First-principles data

Q: What does HSEsol give for the (110) surface plane of Ti2PdCu2 (space group P4/nmm) (6.7 Å film)?
A: The vacuum work function is 4.52 eV.

Q: What does r2SCAN+rVV10 give for S substituting for O (site 1 of 2) in Mn2InTaO6 (space group R3) (1 in 24)?
A: The calculated widest band gap in the vicinity of the Fermi level is 1.611 eV and the calculated HOMO-LUMO energy gap ΔEHL is 1.611 eV.